| Crystal | System | Theory | Average distance between the defect Cl atom and 2 neighboring In atoms [angstrom] | Total magnetic moment (spin contribution) [μB] |
|---|---|---|---|---|
| cubic In2O3 | Cl on the O site, q = +1, point group C1 | r2SCAN | 2.445 | 0 |